Formula, Space group, System, Method, Result
PbSc2RuO6, R3, "+2% biaxial strain in the (0001) plane, other dimensions held", DFT-PBEsol, magnetic moment 0.2 μB per atom
Ti5TaAl2C4, P3m1, -, SevenNet-l3i5 (machine-learned potential), G_VRH 88.75 GPa; Hill-averaged Young's modulus 226.6 GPa; single-crystal elastic constant C11 312.8 GPa; single-crystal elastic constant C12 116.4 GPa; single-crystal elastic constant C13 97.03 GPa; single-crystal elastic constant C33 277.8 GPa